We ran DFT-r2SCAN on FePd8Cu2 (space group C2/m, no. 12) (biaxially strained by -2% in the (001) plane) and found that its electronic DOS in a window of about ±0.4 eV centered on the Fermi energy is 0.804 states/eV per atom, its spin polarisation near the Fermi level is -26.20 %, its largest atomic spin magnetic moment is 3.615 Bohr magnetons, its energy relative to the unstrained structure is 9.495 meV/atom and its average in-plane stress (σ_xx + σ_yy)/2 (tensile > 0) is -5.342 GPa.
When BiS (space group P-3m1, no. 164) (applied [1-100]–[0001] shear of +3.6%) is calculated with DFT (LDA) (remark: doubtful), the electronic DOS in a window of about ±0.4 eV centered on the Fermi energy is 0.153 states/eV per atom.